initially clean Al(111) with 4.8 F atoms added per nm², recoil ejection of AlF from the surface, kick along the outward normal to the group AlF as a whole with ligands that it shared with its neighbours, which has 8 Al-Al and 1 F-Al bonds to the surface and whose Al lies 4.36 Å below the highest atom, 0.83 nm² cell at 0 K, one trajectory after a recoil of 5.486 eV by r²SCAN molecular dynamics → vertical displacement of AlF at 12.57 fs 0.58 angstrom, vertical displacement of AlF at 25 fs 1.08 angstrom, vertical displacement of AlF at 38.59 fs 1.50 angstrom, vertical displacement of AlF at 59.81 fs 2.01 angstrom, vertical displacement of AlF at 88.81 fs 2.54 angstrom, vertical displacement of AlF at 118.23 fs 3.00 angstrom
Ge(110) capped by a monolayer of H, one on each topmost Ge, etch step (*Ge)(*GeH)2GeI + I(g) → (*GeH)2GeI2 + *Ge• (I• breaking the Ge-Ge back bond), 1.36 nm² cell by transition-state theory on r²SCAN+rVV10 (remark: this method missed its lab check on barriers; semilocal DFT tends to lower or remove radicals' barriers) → base-10 logarithm of the forward rate constant in s⁻¹ at 25 °C, with the adsorbed state as the initial state 5.3, base-10 logarithm of the forward rate constant in s⁻¹ at 250 °C, with the adsorbed state as the initial state 8.5, base-10 logarithm of the forward rate constant in s⁻¹ at 600 °C, with the adsorbed state as the initial state 10.3